First-principles data

HSE06+D3(BJ) run on near-interface V_S–H defect in an a-HfO2/ML WS2 stack, 1.5 Å into the monolayer WS2 from interface 1 (remark: one site in one model; the passivant doesn't stay bonded at the defect; its depth differs with its charge; this method missed its lab check) finished: isotropic W-183 hyperfine coupling of the atom with the most spin (charge state 0) = -10.1 MHz